DFT results

1. hydroxylated (0001) surface of wurtzite ZnO, bearing 5.6 bridging OH per nm², after uptake of 0.9 HCl per nm², reaction HCl(g) → HCl(surface, split or whole), 1.08 nm² cell: (RPA+rSE)@PBEsol//r2SCAN+rVV10 (remark: not checked against measurements; a rebuilt layer, which a real surface needn't reach; the polar slab has an unscreened field) mean differential reaction energy over the range from zero to this coverage -2.08 eV
2. the aqueous cleavage of the Si-O bond of Si-OH at a corner of the cage Si4O6, whose other corners bear H (a cluster model of SiO2) by H3PO4, 3 further explicit waters, etchant at 1 mol/L, associative path: LC-ωPBE-D3(BJ)/SMD//B3LYP-D4 (remark: this method missed its lab check; in ωB97M-V/SMD it lies below a neighboring minimum, so is no barrier from that side) activation free energy from the separated reactants to the first transition state (Si–O bond formation) at 25 °C 34.6 kJ mol⁻¹
3. N site occupied by Al in a stack of amorphous Al₂O₃ between two TiN(001) contacts, 1.8 Å from the electrode's outer plane at interface 1, at a site bonded to 1 Al + 5 Ti, 8.6×10¹³ per cm²: DFT (PBEsol) (remark: one site in one model; the defect moves or rebonds away from this site; includes a wider rearrangement of the stack; only its sign was checked against measurements) change in electron barrier height, ΔΦ_B,n (positive = higher EWF) -0.31 eV
4. p(2×2) asymmetric-dimer structure of clean Ge(100), reaction Ge2H6 → GeH3* + GeH3*, 1.28 nm² cell, gas at 10 Pa: transition-state theory on rev-vdW-DF2//r2SCAN+rVV10 (remark: this method missed its lab check on sticking probabilities; a lower path may exist; with estimated vibrations) log10 of the rate constant from the adsorbed state in s⁻¹ at 250 °C 5.7
5. amorphous form of InGaZnO₄, H atom (of a hydroxyl; nearest O at 0.995 and 1.73 Å; its O has Ga at 1.87 Å (which has 5 O), In at 2.09 Å (6 O)) at an O vacancy holding two H (charge +2; as one H on metal and a hydroxyl; the missing O was bonded to 2 In, 1 Ga and 1 Zn; nearest metals In at 2.0 Å, Zn at 2.1 Å, Ga at 2.3 Å, In at 2.8 Å and Zn at 3.2 Å): LAK on r2SCAN geometries (remark: such values missed their lab check, which had only other elements; a learned potential made the glass) electric quadrupole coupling constant C_Q of the ²H nucleus 0.201 MHz, EFG tensor asymmetry 0.12
6. wurtzite AlN (P63mc), interstitial C, charge +3, spin 1/2, about C3v symmetry, nucleus: Al with 4 N at 1.81 to 1.94 Å and 1 C at 2.24 Å, 2.24 Å from the atom with the most spin, mean of 3 alike: DD-PBE0 on HSE06 geometries (remark: this charge is never the stable one; a lower, rearranged state exists) atomic spin population (Voronoi partitioning) 0.006 electrons
7. cyclo[CH₂CH₂CH₂CH₂CHCH] on Si-terminated tetragonal MoSi₂(112): detailed balance with unit sticking on optB88-vdW//rev-vdW-DF2 (remark: the same calculation in rev-vdW-DF2 missed its lab check on binding energies) log10(k_des/s⁻¹) at 200 °C 4.9, log10(k_des/s⁻¹) at 300 °C 7.1, log10(k_des/s⁻¹) at 400 °C 8.7
8. pair of neutral Ne and In atoms in vacuum, lowest electronic state found, classical scattering by the repulsive part of the potential, by centre-of-mass energy: scalar-relativistic CCSD(T) (remark: not checked against measurements) diffusion cross section at 100 eV 3.46 Å², diffusion cross section at 300 eV 2.03 Å², diffusion cross section at 1000 eV 0.994 Å², diffusion cross section at 3000 eV 0.466 Å²
9. Gd-doped wurtzite AlN with Gd on 33.3% of cation sites, (0001) film at -1% biaxial strain, one quasi-random Al32Gd16N48 cell: DFT-LDA (remark: not checked against measurements) ε_11^S (static, ⊥ c) 11.20, ε_∥(0) for E ∥ c at fixed strain 13.59
10. hexagonal VSi₂ (vanadium disilicide) (P6₂22), (112̄0) face, outer planes as cut: VSi2/V2Si2/Si2/VSi2 at depths of 0.0/1.1/1.2/2.3 Å: optB88-vdW//rev-vdW-DF2 (remark: not checked against measurements) workfunction 4.55 eV [measured: VSi2 (P6222): work function = 3.2 eV (298 K)]
11. amorphous In-Ga-O with In:Ga = 3:1, In atom (neighbours O at 2.05, 2.10, 2.11, 2.11 and 2.18 Å; nearest metal In at 3.20 Å; 2.25 Å from the defect) at an O vacancy (charge +2; the missing O was bonded to 1 In and 2 Ga; nearest metals Ga at 2.0 Å, Ga at 2.1 Å, In at 2.2 Å, Ga at 3.2 Å and In at 3.2 Å): LAK ΔSCF on r2SCAN geometries (remark: not checked against measurements; a learned potential made the glass; without the cell's charged background, about 0.2 eV higher per unit of positive charge) In 3d XPS binding energy shift vs. the mean over In atoms in the defect-free film -0.22 eV
12. a-SiO₂ slab with 4.1 surface OH per nm², tricarbonyl(trimethylenemethane)ruthenium adsorbed on a full inhibitor layer of benzotriazole (bound by benzotriazole + OH* → C6H4N3* + H2O; 2.1 per nm²), less one molecule per cell,, 1.45 nm² cell: transition-state theory on HSE06-D3(BJ)//r2SCAN+rVV10 (remark: not checked against measurements; one patch of a glass that a learned potential made; the reference layer relaxed to a lower form; the slab has a lower form; with estimated vibrations) Arrhenius activation energy for molecular desorption (250 °C) 0.67 eV, log10(k_des/s⁻¹) for molecular desorption at 150 °C 9.6, log10(k_des/s⁻¹) for molecular desorption at 250 °C 11.1, log10(k_des/s⁻¹) for molecular desorption at 350 °C 12.2
13. free-standing (001) slab of polar orthorhombic (Pca21) Hf₀.₅Zr₀.₅O₂ with 6 cation layers, polar axis c, Hf and Zr in alternate planes, with 1 × (F⁻ added on the positive face and H⁺ added on the negative face) per 26 Å² cell: LDA on r2SCAN+rVV10 geometries (remark: not checked against measurements; sensitive to the arrangement of H) vacuum level offset ΔE_vac (positive polar face minus negative polar face) 0.03 eV
14. H:Si₀.₅Ge₀.₅(100)-(2×1) with both atoms of every dimer singly H-terminated, Hf atom (in Cl3Hf; bonded to 3 Cl, and to Si of the surface) of the adsorbed product of the step Si-H* + HfCl4 → Si-HfCl3* + HCl, coverage 0.82 per nm²: r2SCAN ΔSCF on r2SCAN+rVV10 geometries (remark: its lab check passed, but had no case like this; one random arrangement of the alloy; its calibration, in a metal, may not carry over; the product may have lower forms; less sure, as electrons probably drifted into a level that the hole pulls down; less sure for a transition metal in a compound) Hf 4f7/2 binding energy (referenced to the vacuum level of the adsorbate-free surface, calibrated to one measured line) 21.48 eV
15. a-HfO₂ slab with 6.7 surface OH per nm², reaction [C2H3O2]* + Hf(OtBu)4 → OtBu* + [C2H3O2]Hf(OtBu)3* (Hf(OtBu)4 = tetrakis(tert-butoxo)hafnium) at a full inhibitor layer of acetic acid (bound by AcOH + OH* → C2H3O2* + H2O; 6.7 per nm²), less one molecule per cell,, 1.19 nm² cell: rev-vdW-DF2//r2SCAN+rVV10 (remark: not checked against measurements; crowded by its periodic images; from a constrained structure, not a true saddle; one patch of a glass that a learned potential made; other bonds change too) ΔE‡ (from the adsorbed state) 2.04 eV
16. gas-phase dissociation OsCp → Os + Cp: ωB97M-V//ωB97X-D3(BJ) (remark: not checked against measurements; unsure, as CCSD(T) disagrees; a structure keeps a stray imaginary mode) dissociation energy at 0 K 3.05 eV